1. Hf4WIn3 (space group P4/mmm): DFT (r2SCAN) plasma frequency 3.54 eV, rms Fermi velocity 3.59 ×10⁵ m/s, resistivity times mean free path 17.4 ×10⁻¹⁶ Ω m², lowest plasma frequency 1.28 eV, highest plasma frequency 4.24 eV, resistivity times mean free path along best axis 12.3 ×10⁻¹⁶ Ω m²